First-principles data

transition-state theory on HSE06-D3(BJ)//r2SCAN+rVV10 gives the reaction O-H* + WF6 → O-WF5* + HF at a full inhibitor layer of bis(dimethylamino)dimethylsilane (bound by SiMe2(NMe2)2 + H* → SiC4H12N* + C2H7N; 2.1 per nm²) on amorphous SiO2 with 4.1 OH per nm² (1.45 nm² cell, gas at 10 Pa) (remark: not checked against measurements; one patch of a glass that a learned potential made; the slab has a lower form; with estimated vibrations) a lg(r_net / s⁻¹) per site, competing pathways excluded, T = 250 °C of -10.3, a lg(r_net / s⁻¹) per site, competing pathways excluded, T = 400 °C of -8.3 and a lg(r_net / s⁻¹) per site, competing pathways excluded, T = 550 °C of -7.0.